compound & symmetry & theory & remark & formation energy [eV/atom] & experiment \\
\hline
tetragonal Sr2ZrHfO6 & P4/mmm & PBE & - & -3.27 & - \\
tetragonal PrScAgZn & P4mm & r²SCAN & doubtful: it includes the strain energy of another functional's geometry & -0.34 & - \\
trigonal Hf3W3Si2C4 & P3m1 & SevenNet-l3i5 (machine-learned potential) & - & -0.39 & - \\
Sr3Zr2O7 & I4/mmm & SevenNet-l3i5 (machine-learned potential) & - & -3.12 & - \\
trigonal MgHgZnTe3 & P3m1 & SevenNet-l3i5 (machine-learned potential) & - & -0.30 & - \\
hexagonal WMoS4 & P-6m2 & PET-OMAD-S (machine-learned potential) & doubtful: it includes the strain energy of another functional's geometry & -0.94 & - \\
monoclinic InGa3O6 & Cm & PBE & - & -1.66 & - \\
trigonal PbCdSeTe & P3m1 & LDA & - & -0.27 & - \\
monoclinic LiTaP3O10H & C2 & r²SCAN & doubtful: it includes the strain energy of another functional's geometry & -2.10 & - \\
willemite-II Si3N4 & I-43d & PW91 & - & -1.13 & Si3N4 (β, P63): formation enthalpy = -852 kJ/mol \\
monoclinic Sc2In2YAlN6 & Cm & PET-OMat-S (machine-learned potential) & - & -1.01 & - \\
rhombohedral CePbGa2O6 & R32 & SevenNet-0 (machine-learned potential) & - & -2.06 & - \\